Calculated properties

According to r2SCAN on HSE06 geometries, a Co(B) center in BN (space group F-43m) (charge 0, spin 1, about Cs symmetry, nucleus: B with 4 N at 1.55 to 1.58 Å, 2.59 Å from the atom with the most spin, mean of 2 alike) (remark: in a test radical the isotropic part was over 25% off the all-electron value) has an isotropic ¹¹B hyperfine coupling constant of 1.67 MHz and an A_dip(¹¹B) (A∥ = A_iso + 2A_dip) of 1.20 MHz.